{"compound": "γ-Nb4N3", "space_group": "I4/mmm", "system": "niobium-site magnesium (Mg_Nb) (4-fold site), 1 out of 20", "method": "r2SCAN+SOC", "remark": "doubtful: it includes the strain energy of another functional's geometry", "energy of substitution [eV]": 1.04}
{"compound": "In2Al3As4Sb", "space_group": "I-4m2", "system": "arsenic-site tellurium (Te_As) (site 2 of 2), 1 out of 12", "method": "r2SCAN", "energy of substitution [eV]": 1.20}